First-principles data

[r2SCAN] tetragonal ordered Mg₀.₂Zn₀.₈Ag (space group P4/mmm): unscreened plasma energy of free electrons = 8.63 eV, least unscreened plasma energy over polarisations = 7.86 eV, plasmonic quality −ε1/ε2 at 633 nm = 1.6, sunlight absorbed by an opaque piece = 18 %, daylight through a 10 nm film = 37 %, width of hyperbolic range = 0.00 eV
[r2SCAN] orthorhombic Ga₂Ir₃Mg₃ (space group Immm): unscreened plasma energy of free electrons = 4.65 eV, least unscreened plasma energy over polarisations = 3.37 eV, lowest plasmon = 17.06 eV, plasmonic quality −ε1/ε2 at 633 nm = 0.23, sunlight absorbed by an opaque piece = 40 %, daylight through a 10 nm film = 32 %
[r2SCAN] orthorhombic Ga₂Cu₃Y (space group Cmmm): unscreened plasma energy of free electrons = 5.88 eV, least unscreened plasma energy over polarisations = 5.69 eV, lowest plasmon = 14.53 eV, plasmonic quality −ε1/ε2 at 633 nm = 0.08, sunlight absorbed by an opaque piece = 39 %, daylight through a 10 nm film = 29 %
[r2SCAN] rhombohedral AlGa₂Pt₄La (space group R-3m): unscreened plasma energy of free electrons = 4.74 eV, least unscreened plasma energy over polarisations = 2.77 eV, lowest plasmon = 12.70 eV, plasmonic quality −ε1/ε2 at 633 nm = 0.56, sunlight absorbed by an opaque piece = 35 %, daylight through a 10 nm film = 29 %